Calculated properties

hexagonal PdInSn (P63mc, No. 186) / mBEEF / mean density of states in a window of roughly ±0.2 eV centred on EF 0.350 states/eV per atom